DFT results

| Formula | Space group | System | Functional | Optical absorption coefficient α at 589 nm [per μm] | Calculated Kane parameter Ep for the transition across the lowest direct bandgap [eV] |
|---|---|---|---|---|---|
| cubic ordered GaAs0.75P0.25 | P-43m, no. 215 | gap: name G₀W₀ from r²SCAN gap 1.805 direct_gap 1.805, wavelength: 589 | DFT-r2SCAN | 2.83 | 17.40 |
| cubic ordered In0.75Ga0.25P | P-43m, no. 215 | gap: name G₀W₀ from r²SCAN gap 1.637 direct_gap 1.637, wavelength: 589 | DFT-r2SCAN | 4.01 | 12.88 |